First-principles data

Q: What does HSE06 give for N on O's site in amorphous InGaZnO4 (cooled at 270 K/ps) (at an O site originally bonded to Ga at 1.83 Å, Ga at 1.99 Å, In at 2.21 Å, In at 2.45 Å) (remark: a learned potential made the glass; not checked against measurements, and a related check on crystals missed; a single hole may be bound too weakly; one site in one model; may include the glass's own relaxation)?
A: The charge-state transition level (1+/0) under the CBM is 1.00 eV, the charge-state transition level (0/1−) under the CBM is 1.14 eV, the charge-state transition level (1+/0) referenced to the VBM is 1.33 eV and the charge-state transition level (0/1−) referenced to the VBM is 1.19 eV.

Q: What does HSE06 give for the B interstitial in alpha-quartz SiO₂ (P3₂21, #154) (charge +2, spin 1/2, about C1 symmetry, nucleus: O with 1 B at 1.52 Å and 2 Si at 1.70 to 1.75 Å, 1.52 Å from the atom with the most spin) (remark: this charge is never the stable one)?
A: The l = 1 component of the spin population in the atom's PAW sphere is 0.028 electrons.